First-principles data

Within HISS, tetragonal Ba1 Cu1 Sn3 (I4mm, No. 107) is found to have a density of electronic states g(E) within roughly 0.4 eV on either side of the Fermi level of 0.224 states/eV per atom.
Within optB86b-vdW+SOC, NbVF6 (I4/mmm) is found to have a net magnetic moment μ of 0.00 μ_B/atom.
tetragonal Cr2 Ga1 (I4/mmm, No. 139) was studied in DFT-HSE06 (remark: without LO-TO splitting), where its top zone-centre optical mode equals 429 cm-1.
WMoRu3Ag3 (Amm2) (on the lattice of WMoRu3Ir3) was studied in DFT-r2SCAN, where its electron-phonon interaction constant lambda equals 0.359 and its average distance an electron travels between collisions at 300 K equals 4.917 nm.